Calculated properties

amorphous In-Ga-Zn-O (In:Ga:Zn = 1:1:4), O atom (bonded to 2 In and 1 Ga; 3.95 Å from the defect) at interstitial H (charge -1; as a hydroxyl; nearest metals Zn at 2.3 Å, In at 2.6 Å, Ga at 2.7 Å, In at 2.8 Å and Ga at 2.8 Å) / LAK on r²SCAN geometries (remark: such values missed their lab check; a learned potential made the glass; it may ionize in a larger cell; metals trap two of the electrons, and in HSE06 such forms are almost never as stable as charge +1) / quadrupole coupling C_Q of ¹⁷O: 3.44 MHz
low-density non-crystalline InGaZnO₄ (mass density 4.75 g/cm³), O atom (bonded to 2 In and 1 Ga; 2.82 Å from the defect) at an O vacancy (charge 0; the missing O was bonded to 2 In and 1 Ga; nearest metals Ga at 1.4 Å, In at 1.7 Å, In at 2.3 Å, Ga at 3.3 Å and Zn at 3.8 Å) / HSE06 on r²SCAN geometries (remark: such values missed their lab check; a learned potential made the glass) / quadrupole coupling C_Q of ¹⁷O: 5.48 MHz
amorphous In-Ga-Zn oxide (In:Ga:Zn = 1:2:1), O atom (bonded to 3 In and 1 Zn at 1.92 to 2.39 Å), defect-free, quenched sample 3 / r²SCAN with semicore states (remark: such values missed their lab check; a learned potential made the glass; the sign means little, as η is near 1) / quadrupole coupling C_Q of ¹⁷O: 1.89 MHz
amorphous In-Ga-Zn-O (In:Ga:Zn = 3:1:1), O atom (bonded to 4 In at 2.06 to 2.20 Å), sample 4, generated by quenching, no defect introduced / r2SCAN (remark: such values missed their lab check; a learned potential made the glass) / quadrupole coupling C_Q of ¹⁷O: 1.29 MHz / field-gradient asymmetry η: 0.83
amorphous In-Ga-Zn-O (In:Ga:Zn = 3:1:2), O atom (bonded to 4 In at 2.05 to 2.56 Å), sample 3, generated by quenching, no defect introduced / LAK on r²SCAN geometries (remark: such values missed their lab check; a learned potential made the glass) / quadrupole coupling C_Q of ¹⁷O: -2.50 MHz
amorphous In-Ga-Zn-O (In:Ga:Zn = 4:1:1), O atom (bonded to 2 In and 2 Ga; 3.63 Å from the defect) at interstitial H (charge +1; as a hydroxyl; nearest metals Zn at 2.2 Å, Zn at 2.3 Å, In at 2.7 Å, In at 2.7 Å and In at 2.8 Å) / HSE06 on r²SCAN geometries (remark: such values missed their lab check; a learned potential made the glass; includes a lasting rearrangement of the glass) / quadrupole coupling C_Q of ¹⁷O: 3.98 MHz
amorphous In-Zn oxide (In:Zn = 1:2), O atom (bonded to 1 In and 3 Zn at 2.03 to 2.38 Å), defect-free, quenched sample 1 / r2SCAN (remark: such values missed their lab check; a learned potential made the glass) / quadrupole coupling C_Q of ¹⁷O: 4.67 MHz / field-gradient asymmetry η: 0.23
amorphous indium gallium oxide with an atomic In:Ga ratio of 1:5, O atom (bonded to 1 In and 2 Ga; 2.37 Å from the defect) at an O vacancy holding two H (charge 0; as two H on metals; the missing O was bonded to 3 Ga; nearest metals Ga at 2.0 Å, Ga at 2.0 Å, Ga at 2.5 Å, Ga at 3.2 Å and Ga at 3.6 Å) / LAK on r²SCAN geometries (remark: such values missed their lab check; a learned potential made the glass; the sign means little, as η is near 1) / quadrupole coupling C_Q of ¹⁷O: -4.67 MHz